{"compound": "zinc-blende AsGa", "system": "vacancy-As pair (V_Ga–As_Ga), charge -1, atom: Ga with 4 As at 2.42 to 2.48 Å, 3.9 Å from the defect", "method": "PBEsol ΔSCF on r²SCAN geometries", "remark": "such values missed their lab check, which had only other elements; one k-point can split like atoms by about 0.3 eV", "ΔEB(Ga 2p) relative to the perfect crystal [eV]": -0.46}
{"compound": "orthorhombic Pca2_1 Hf0.5Zr0.5O2 with Ga and Sc on 6.25% and 6.25% of the cation sites and compensating V_O on 3.12% of the O sites", "system": "zero pressure, one Hf14Zr14Ga2Sc2O62 SQS", "method": "r²SCAN+rVV10", "remark": "a more distorted form of the stress-free polar phase is lower", "ρ [g/cm³]": 7.761, "effective IR-active phonon frequency [cm^-1]": 293}
{"compound": "hexagonal MgTlY", "space_group": "P-62m, No. 189", "system": "DFT-r2SCAN optimised crystal structure", "method": "r²SCAN + Boltzmann transport with a constant mean free path", "remark": "this method missed its lab check; the mean Hall coefficient's sign depends on the scattering that is assumed; the bands' parts of the mean Hall coefficient nearly cancel, so unequal scattering could change even its sign; so anisotropic that a polycrystal's value can lie far from the mean", "ordinary Hall effect (OHE) coefficient in a weak a-axis magnetic field at 295 K (negative for electrons) [×10⁻¹⁰ m³/C]": -72.5, "ordinary Hall resistivity per unit field ρH/B at 295 K for weak B along c (negative for electron-like conduction) [×10⁻¹⁰ m³/C]": 125, "direction-averaged ordinary low-field Hall coefficient RH at 295 K (negative for electrons) [×10⁻¹⁰ m³/C]": -6.51}
{"compound": "initially clean amorphous InGaZnO4 after adsorption of 6.0 HF/nm²", "system": "reaction HF(g) → HF(surface, split or whole), periodic surface cell, 1.16 nm² in area", "method": "RPBE//r²SCAN+rVV10", "remark": "not checked against measurements; a rebuilt layer, which a real surface needn't reach; one patch of a glass that a learned potential made", "mean reaction energy between zero coverage and this coverage [eV]": -1.06, "avg. reaction energy, initial coverage 3.4 nm⁻², final coverage as stated [eV]": -0.77}
{"compound": "reaction H2* → 2 H* on Si-terminated C49-TiSi2(021) (axes a < c < b)", "method": "rev-vdW-DF2", "remark": "DFT didn't follow the whole path", "stretched H–H distance of the dissociating bond in the transition state [angstrom]": 0.77, "absolute value of the transition-state imaginary frequency, frozen slab [cm^-1]": 297, "q_ads(TS), net Bader charge [e]": -0.04, "ZPE correction to the forward barrier [eV]": 0.04}
{"compound": "Co(tmeda)Cl2 + Si2H6 → CoH(tmeda)Cl + SiH3SiH2Cl ligand-transfer reaction in the gas phase", "system": "tmeda: tetramethylethylenediamine", "method": "ωB97M-V//ωB97X-D3(BJ)", "remark": "not checked against measurements", "ΔHr(T = 298 K) [kJ mol⁻¹]": 95.0, "ΔGr at 1 bar and 100 °C [kJ mol⁻¹]": 85.0, "ΔGr at 1 bar and 200 °C [kJ mol⁻¹]": 82.1, "ΔGr at 1 bar and 300 °C [kJ mol⁻¹]": 79.1, "ΔGr at 1 bar and 400 °C [kJ mol⁻¹]": 76.0}
{"compound": "rock-salt Ga0.75Sc0.25N doped with 8.33 at.% Al (cation basis)", "system": "zero pressure, one Ga32Sc12Al4N48 SQS", "method": "GGA-PBEsol", "lattice constant a [angstrom]": 4.279}
{"compound": "cubic CoSi2", "space_group": "Fm-3m, No. 225", "system": "Mg replacing Si", "method": "optB86b-vdW on r²SCAN geometries", "remark": "not checked against measurements", "solution energy of Mg relative to bulk Mg and bulk Si [eV]": 1.30}
{"compound": "reaction cyclo[C(CH3)(SiI)CHCHCHCH]* → (MeCp)* + SiI* on Si-terminated ZrSi2(021) (axes c < a < b)", "method": "r²SCAN+rVV10//rev-vdW-DF2", "remark": "not checked against measurements", "ΔE of reaction with adsorbates at infinite separation [eV]": -0.80}
{"compound": "one Ar atom on free-standing monolayer 1H-WS2 with two S vacancies, one in each face and as close as they can be", "method": "HSE06-D3(BJ) on r²SCAN+rVV10 geometries", "remark": "r2SCAN+rVV10 missed its lab check on the few such cases measured", "physisorption energy E_phys (negative if exothermic) [eV]": -0.186}
{"compound": "hexacoordinate site on the (100) face of ScF3", "system": "reaction Sc(CH3)2* + F* + CH4(g) → Sc(CH3)3* + HF(g) at a top Sc atom (originally bonded to 6 F), periodic surface cell, 1.62 nm² in area", "method": "rev-vdW-DF2//r²SCAN+rVV10", "remark": "not checked against measurements", "reaction energy of the ligand's uptake [eV]": 3.01}
{"compound": "fluorinated monoclinic ZrO2(-111), with 18.0 F per nm²", "system": "reaction Zr(hfac)2* + F* + Hhfac(g) → Zr(hfac)3* + HF(g) at a top Zr atom (originally bonded to already come out onto the surface, 6.4 Å from its site, and has 6 F), in a rebuilt form of the surface, 1.33 nm² cell", "method": "RPBE//r²SCAN+rVV10", "remark": "not checked against measurements; crowded by its periodic images; the surface has many rebuilt forms, and lower ones may exist; the surface is metastable, as it has a lower form", "reaction energy of the ligand's uptake [eV]": 1.09}